HSE06-D3(BJ)//r²SCAN+rVV10 predicts that the etch step (*Si)2(*SiF)CF + F2(g) → (*Si)(*SiF)CF2 + *SiF (F2 breaking the C-Si back bond; C in place of the reacting Si atom) on Si(100)-(2×1), with one F on each dimer atom (1.18 nm² cell) (remark: its k-points omit Γ, so the gap may be too wide) has a computed initial thin-slab band gap including surface states of 1.84 eV, a highest occupied level of the slab relative to the vacuum level before reaction of -7.12 eV, a vacuum-referenced lowest unoccupied eigenvalue of the slab prior to the step of -5.28 eV, a computed E$_{LUMO}$ − E$_{HOMO}$ of the reacted thin slab (surface states counted, any gas product removed) of 2.04 eV, an E$_{HOMO}$ of the reacted slab (E$_{vac}$ = 0, any gas product removed) of -7.25 eV and an E$_{LUMO}$ − E$_{vac}$ of the slab (after the step, any gaseous product desorbed) of -5.21 eV.

HSE06-D3(BJ)//r²SCAN+rVV10 gives the etch step (*N)3Si(NH2) + HF(g) → (*N)3SiF + NH3(g) (HF replacing NH2) on amorphous Si3N4 with 4.3 NH2 and 4.3 NH per nm² (at the Si that starts bonded to N at 1.73, N at 1.73, N at 1.79 and N at 1.79 Å, whose 1.73 Å bond breaks, 1.16 nm² cell) (remark: one patch of a glass that a learned potential made; one site of one small amorphous model; the surface is metastable, as it has a lower form) a computed initial thin-slab band gap including surface states of 4.34 eV, a highest occupied level of the slab relative to the vacuum level before reaction of -5.17 eV and a vacuum-referenced lowest unoccupied eigenvalue of the slab prior to the step of -0.83 eV.

HSE06-D3(BJ)//r²SCAN+rVV10 gives the etch step (*O)3SiF + HF(g) → (*O)2SiF2 + *OH (HF breaking the Si-O back bond) on non-crystalline SiO$_2$ with free OH at an areal density of 1.4 nm⁻² (site: Si, initial bonds: F 1.58 Å, O 1.62 Å, O 1.64 Å, O 1.66 Å, bond broken: 1.66 Å, cell area: 1.45 nm²) (remark: one patch of a glass that a learned potential made; one site of one small amorphous model; the surface is metastable, as it has a lower form) a computed initial thin-slab band gap including surface states of 6.88 eV, a highest occupied level of the slab relative to the vacuum level before reaction of -8.99 eV, a vacuum-referenced lowest unoccupied eigenvalue of the slab prior to the step of -2.11 eV, a computed electronic gap of the thin slab model at the TS geometry, counting surface states of 6.90 eV and a computed thin-slab band gap including surface states with the products adsorbed of 7.12 eV.